Computed values

r2SCAN gives a neutral Ge vacancy defect in Ge5Te2S8 in I-4, #82 a vacancy-induced change in total magnetic moment of 0.00 μB.